* Ba2Cr3As2O2 (I4/mmm, No. 139): r2SCAN+rVV10 modulus of rigidity 47 GPa, Young's modulus (Y) 117 GPa
* BiSe2 (C2/m): r2SCAN+rVV10 modulus of rigidity 16 GPa, Young's modulus (Y) 40 GPa
* Li4CoSbO6 (C2, No. 5): r2SCAN+U modulus of rigidity 76 GPa, Young's modulus (Y) 187 GPa
* Sc2Zn3Ge (Pmc21, No. 26): DFT-r2SCAN modulus of rigidity 68 GPa, Young's modulus (Y) 163 GPa
* Ag4AuZn4 (I4/mmm, No. 139): DFT-r2SCAN modulus of rigidity 22 GPa, Young's modulus (Y) 61 GPa
* InS (R-3m): r2SCAN+rVV10 modulus of rigidity 17 GPa, Young's modulus (Y) 43 GPa
* LaTaO4 (Cmc21): DFT-r2SCAN modulus of rigidity 72 GPa, Young's modulus (Y) 184 GPa
* cubic Laves phase GdIr2: DFT-r2SCAN modulus of rigidity 88 GPa, Young's modulus (Y) 233 GPa
* Sr5Cd3 (I4/mcm): DFT-r2SCAN modulus of rigidity 8 GPa, Young's modulus (Y) 21 GPa
* Ag4HgSi2S7 (Cc): DFT-r2SCAN modulus of rigidity 15 GPa, Young's modulus (Y) 40 GPa
* VFe6Ge (P4/mmm, No. 123): DFT-r2SCAN modulus of rigidity 88 GPa, Young's modulus (Y) 227 GPa
* MgCd2Se2S (Cmc21, No. 36): r2SCAN+rVV10 modulus of rigidity 16 GPa, Young's modulus (Y) 43 GPa